Simulation summary

| formula | space group | system | theory | remark | result |
|---|---|---|---|---|---|
| Na2MgMn3O8 | R-3m | - | DFT-LDA | doubtful | directional harmonic mean hole mass ⟨1/mh*⟩⁻¹ 8.772 m0 |
| monoclinic ordered Hf₀.₂₅Ti₀.₇₅O₂ | C2/m | uniaxial strain ε = -1.5% along [010] | DFT (PBEsol) | - | directional harmonic mean hole mass ⟨1/mh*⟩⁻¹ 3.374 m0; E_strain 3.109 meV atom⁻¹; uniaxial stress (tension positive) -5.994 GPa |
| ScPb2NbO6 | P4/mmm | - | DFT (PBE) | doubtful | directional harmonic mean hole mass ⟨1/mh*⟩⁻¹ 0.439 m0 |
| 3C-GeC | - | +3% biaxial (001) strain at constant perpendicular cell length | GLLB-SC | - | directional harmonic mean hole mass ⟨1/mh*⟩⁻¹ 0.334 m0 |
| SrLaInO4 | I4mm | - | PW91 | - | directional harmonic mean hole mass ⟨1/mh*⟩⁻¹ 0.726 m0 |
| monoclinic VCaAsO₆ | Cm | (001) biaxial strain, ε = -0.5% | DFT-LDA | doubtful | directional harmonic mean hole mass ⟨1/mh*⟩⁻¹ 5.912 m0 |
| cubic CoZrSb | F-43m | in the unit cell of ZrCoBi | DFT (PBE) | - | directional harmonic mean hole mass ⟨1/mh*⟩⁻¹ 1.309 m0; largest atomic spin magnetic moment 0.000 μB |
| tetragonal LiPO₂ | P4mm | - | DFT (PBE) | - | directional harmonic mean hole mass ⟨1/mh*⟩⁻¹ 0.895 m0 |
| monoclinic ordered Mg₀.₅Zn₀.₅Se | Cm | - | rev-vdW-DF2+U | - | directional harmonic mean hole mass ⟨1/mh*⟩⁻¹ 0.392 m0 |
| trigonal GeZn₃O₄ | P3m1 | - | DFT (PBE) | - | directional harmonic mean hole mass ⟨1/mh*⟩⁻¹ 2.211 m0 |
| Sn3SSe5 | - | sheet, +2% biaxial strain in its plane | GLLB-SC | - | directional harmonic mean hole mass ⟨1/mh*⟩⁻¹ 0.435 m0 |
| cubic BAs | F-43m | - | DFT (PBE) | - | directional harmonic mean hole mass ⟨1/mh*⟩⁻¹ 0.232 m0 |